Simulation summary

| crystal | symmetry | method | mean distance from Ba to its 14 nearest neighbours [Å] | mean distance from Sr to its 14 nearest neighbours [Å] |
|---|---|---|---|---|
| BaSrAs4F16 | C2/m, #12 | r2SCAN+D3(BJ) | 3.125 | 2.998 |